compound & symmetry & case & functional & remark & top optical phonon [cm-1] \\
\hline
body-centered cubic sulfur(VI) fluoride & - & - & rev-vdW-DF2 & without LO-TO splitting & 833 \\
Na2GeN2 & I4/mmm & +1.5% biaxial strain in the (100) plane & CHGNet 0.3.0 (machine-learned potential) & without LO-TO splitting & 822 \\
Mg2Cd4S3Se3 & Cm & - & HSE & without LO-TO splitting & 294 \\
RuIn3 & P4_2/mnm & +0.8% uniaxial strain along [110] & r²SCAN & without LO-TO splitting & 245 \\